Simulation summary

## DyCu2In (space group Fm-3m)
r²SCAN results
electrons per atom (filled shells, In 5p): 2.7
band centre from the Fermi level (filled shells, In 5p): -2.58 eV